Task: estimate the DFT (PBEsol) result for grain-boundary P in fcc Cu (Σ19 symmetric tilt, (331) plane, [1-10] axis) (1 solute atom per 1.11 nm²) (remark: the same calculation in r2SCAN missed its lab check).
Answer: segregation energy from a substitutional site in bulk Cu (negative if bound) (most stable site) -0.50 eV